Simulation summary

* BaAlBSnO6 in R3, no. 146: HSE06 (remark: doubtful: it includes the strain energy of another functional's geometry) formation energy referenced to the R-3 phases of BaB2SnO6 and BaAl2SnO6 157.1 meV per atom